Simulation summary

Compound & Space group & System & Method & Remark & Density of states within about 0.4 eV of the Fermi level [states/eV per atom] \\
\hline
Sn₂Mg₆Sr & P4/mmm & Sb on the Sn site (Sb(Sn)), on 1 of 8 sublattice sites & r²SCAN+SOC & doubtful & 0.338 \\
B11 AuTi & P4/nmm & Sn on the Ti site (Sn(Ti)), on 1 of 16 sublattice sites & PBEsol & - & 0.600 \\